rhombohedral In2Ga2AlAs5 (R3m) was studied in DFT-r2SCAN, where its density ρ equals 5.113 g/cm3, its average nearest-neighbor distance ⟨d_NN⟩ equals 2.488 Å, its a-axis length equals 4.133 Å, its c lattice constant equals 50.75 Å and its average of the 4 shortest interatomic distances from the As site equals 2.535 Å.
Within DFT-PBEsol, tetragonal ZrSi2C3 (I-4m2) is found to have a density ρ of 4.172 g/cm3, an average nearest-neighbor distance ⟨d_NN⟩ of 1.954 Å, an a-axis length of 3.226 Å, a c lattice constant of 14.03 Å and an average of the 4 shortest interatomic distances from the Zr site of 2.145 Å.
Within DFT-r2SCAN, ZrNiCuAl (F-43m) (+0.75% biaxial strain in the (001) plane) is found to have a density ρ of 6.862 g/cm3, an average nearest-neighbor distance ⟨d_NN⟩ of 2.664 Å, a shortest center-to-vertex distance in the Cu coordination polyhedron of 2.664 Å, a longest Cu bond length in the first coordination shell of 2.664 Å and a strain along the (001) plane normal of -0.906 %.
Within DFT-r2SCAN, orthorhombic MoP (Cmcm) is found to have a density ρ of 7.526 g/cm3, an average nearest-neighbor distance ⟨d_NN⟩ of 2.394 Å, an a-axis length of 3.148 Å, a b of 8.493 Å, a c lattice constant of 4.191 Å and an average of the 7 shortest interatomic distances from the Mo site of 2.542 Å. Experiment gives MoP (P-6m2) a density of 7.2 g/cm³ (X-ray).
tetragonal PdNi2Ga (P4/mmm) was studied in DFT-r2SCAN, where its density ρ equals 9.865 g/cm3, its average nearest-neighbor distance ⟨d_NN⟩ equals 2.580 Å, its a-axis length equals 3.649 Å, its c lattice constant equals 3.710 Å and its average of the 12 shortest interatomic distances from the Ga site equals 2.595 Å.
Within DFT-r2SCAN, rhombohedral Rh2PtCuAl4 (R-3m) is found to have a density ρ of 8.842 g/cm3, an average nearest-neighbor distance ⟨d_NN⟩ of 2.567 Å, an a-axis length of 4.230 Å, a c lattice constant of 20.81 Å and an average of the 8 shortest interatomic distances from the Cu site of 2.568 Å.
hexagonal TiZr2 (P6/mmm) was studied in DFT-r2SCAN, where its density ρ equals 6.137 g/cm3, its average nearest-neighbor distance ⟨d_NN⟩ equals 2.885 Å, its a-axis length equals 4.884 Å, its c lattice constant equals 3.016 Å and its average of the 14 shortest interatomic distances from the Ti site equals 3.172 Å.
Within DFT-r2SCAN, hexagonal Pd3Pt3GeSi2 (P-6) is found to have a density ρ of 12.99 g/cm3, an average nearest-neighbor distance ⟨d_NN⟩ of 2.476 Å, an a-axis length of 6.487 Å, a c lattice constant of 3.626 Å and an average of the 4 shortest interatomic distances from the Pt site of 2.456 Å.
Within DFT-r2SCAN, orthorhombic ordered CdSe0.25S0.75 (Amm2) is found to have a density ρ of 4.710 g/cm3, an average nearest-neighbor distance ⟨d_NN⟩ of 2.541 Å, an a-axis length of 4.239 Å, a b of 10.11 Å, a c lattice constant of 10.28 Å and an average distance between S and its 4 nearest neighbours of 2.557 Å.
Within DFT-r2SCAN, tetragonal PdPtSn4 (P4/mmm) is found to have a density ρ of 9.442 g/cm3, an average nearest-neighbor distance ⟨d_NN⟩ of 2.809 Å, an a-axis length of 4.583 Å, a c lattice constant of 6.502 Å and an average of the 8 shortest interatomic distances from the Pt site of 2.810 Å.
tetragonal NaHgSbS4 (I-4) was studied in DFT-r2SCAN, where its density ρ equals 3.810 g/cm3, its average nearest-neighbor distance ⟨d_NN⟩ equals 2.441 Å, its a-axis length equals 6.544 Å, its c lattice constant equals 9.639 Å and its average of the 4 shortest interatomic distances from the Sb site equals 2.351 Å.
stannite Cu2HgGeTe4 (I-42m) was studied in DFT-r2SCAN, where its density ρ equals 6.593 g/cm3, its average nearest-neighbor distance ⟨d_NN⟩ equals 2.613 Å, its a-axis length equals 6.187 Å, its c lattice constant equals 11.99 Å and its average of the 4 shortest interatomic distances from the Ge site equals 2.642 Å. When it is measured, the density is 6.783 g/cm³ (stannite, 300 K, X-ray) and a = 6.114, c = 11.928 Å (tetragonal).
Within DFT-r2SCAN, tetragonal Ti2WNi (P4/mmm) is found to have a density ρ of 9.560 g/cm3, an average nearest-neighbor distance ⟨d_NN⟩ of 2.665 Å, an a-axis length of 3.115 Å, a c lattice constant of 6.056 Å and an average of the 14 shortest interatomic distances from the Ni site of 2.841 Å.
Ca3Sc4O9 (R-3) was studied in DFT-HSE06, where its density ρ equals 3.560 g/cm3, its average nearest-neighbor distance ⟨d_NN⟩ equals 2.119 Å, its a-axis length equals 5.537 Å, its c lattice constant equals 23.40 Å and its average first-shell bond length around the Ca site equals 2.674 Å.
Within DFT-r2SCAN, monoclinic YCuO2 (C2/m) is found to have a density ρ of 5.001 g/cm3, an average nearest-neighbor distance ⟨d_NN⟩ of 1.927 Å and an average distance between Y and its 6 nearest neighbours of 2.283 Å.
Within DFT-r2SCAN, trigonal Mg3Zn3S5Se (P3m1) is found to have a density ρ of 3.248 g/cm3, an average nearest-neighbor distance ⟨d_NN⟩ of 2.374 Å, an a-axis length of 3.941 Å, a c lattice constant of 19.32 Å and an average of the 4 shortest interatomic distances from the Mg site of 2.440 Å.